NiFI, two-dimensional structure
functional: HSE06
largest spin moment on one atom: 1.586 μB

Y2InN3 (P-3m1), at 5 GPa
functional: PBE+D3(BJ)-ATM
remark: without LO-TO splitting
top optical phonon: 579 cm-1

Ti2CoCu (P4/mmm)
functional: EAM (force field)
remark: without LO-TO splitting
top optical phonon: 268 cm-1

AlCo (Pm-3m), on the lattice of SiCo
functional: PBEsol
remark: without LO-TO splitting
top optical phonon: 388 cm-1